Computed values

1. LiOH·2H2O [Ama2]: r2SCAN+rVV10 formation energy from the elements -1.3 eV atom⁻¹
2. rubidium iron molybdenum oxide RbFeMo2O8 [P-3]: r2SCAN formation energy from the elements -2.1 eV atom⁻¹
3. ClIrTe [Pmmn]: r2SCAN+rVV10 formation energy from the elements -0.5 eV atom⁻¹
4. LaMn2NSi [Cmcm]: r2SCAN formation energy from the elements -0.9 eV atom⁻¹
5. LaCrN2 [P4/nmm]: PBE formation energy from the elements -0.9 eV atom⁻¹
6. scandium tantalum nitride ScTa3N3 [P6_3mc], NSP calculation: r2SCAN formation energy from the elements -1.4 eV atom⁻¹
7. cesium niobium nitride CsNbN2 [Fd-3m]: r2SCAN+rVV10 formation energy from the elements -1.0 eV atom⁻¹
8. Gd-Cu-Al compound Gd2CuAl [Fm-3m]: PBE formation energy from the elements -0.3 eV atom⁻¹